Within r2SCAN, A15 PtV3 (211) is found to have a work function of 4.11 eV.
InZr3 (100) (Pm-3n) was studied in r2SCAN, where its work function equals 3.45 eV.
Within PBEsol, the (110) surface of Ca2Cu2Ga (Immm) is found to have a work function of 2.65 eV.
Within r2SCAN+rVV10, Ge16KSb8Te8Zr16 (010) (Cmmm) is found to have a work function of 3.00 eV.
CsSi16Te4Zr22 (001) (Cmmm) was studied in r2SCAN, where its work function equals 1.17 eV.
rock-salt zirconium(IV) carbide (100) (Fm-3m) was studied in r2SCAN+rVV10, where its work function equals 4.17 eV. Experiment gives ZrC (Fm-3m) a work function of 3.8 eV.
Within r2SCAN, Ge2Ir2Yb (112) (P4/nmm) is found to have a work function of 4.34 eV.
Within r2SCAN, the (100) surface of Hf2Ru5Ga2 (Cmcm) is found to have a work function of 4.41 eV.
NRe2W (0001) (P-6m2) was studied in r2SCAN, where its work function equals 5.67 eV.
Co8Ni (301) (I4/mmm) was studied in r2SCAN, where its work function equals 5.02 eV.
Within PBEsol, LuN4Pa3 (111) (P4/nmm) is found to have a work function of 2.38 eV.
Within r2SCAN, AlNbTe (001) (P4/nmm) is found to have a work function of 4.55 eV.
The (0001) surface of AlZrTe3Cl (P-3m1) was studied in r2SCAN+D4, where its work function equals 6.50 eV.
Within r2SCAN, Ca7Ge6La4 (001) (C2/m) is found to have a work function of 2.65 eV.
Within r2SCAN+rVV10, AsSbSn2 (0001) (R-3m) is found to have a work function of 5.32 eV.
As2CaPd2 (103) (I4/mmm) was studied in r2SCAN, where its work function equals 4.05 eV.